GaP [F$\bar{4}$3m], 30° Shockley partial, Burgers vector 1/6⟨112⟩, line along ⟨110⟩, glide plane (111), core structure: glide set, with its core atoms paired along the line, dipole array with cores 19 Å apart / r²SCAN (remark: not checked against measurements) / smallest Ga-P bond distance at the P core of the dislocation: 2.31 Å / max. Ga-P bond length, P core: 2.46 Å / length of the P-P bond at the P dislocation core: 2.26 Å